First-principles data

compound	case	method	shortest Hf–H distance between the molecule and an inhibitor (Hf in the molecule, H in the inhibitor) [Å]	Δz of the precursor's Hf from the undisturbed layer's top heavy atom, positive above it [Å]	Q_Bader(adsorbate) [e]
bare W(110)	HfI4 adsorbed on a full inhibitor layer of butylphosphonic acid (bound by BuPO3H2 → PC4H10O3* + ½ H2; 5.4 per nm²), 1.48 nm² cell	r2SCAN+rVV10	3.08	2.7	-0.17